Simulation summary

compound & symmetry & method & net spin moment [Bohr magnetons per atom] \\
\hline
HfO & P-62m & r²SCAN & 0.00 \\